Computed values

rhombohedral YSc3O6 [R3, rhombohedral]
functional: DFT-PBEsol
hole conductivity effective mass (directional harmonic mean): 1.082 mₑ

orthorhombic Ti2W5 [Fmmm, orthorhombic], uniaxial strain ε = +1% along [100]
functional: BLYP
cell volume per atom: 16.8 Å^3/atom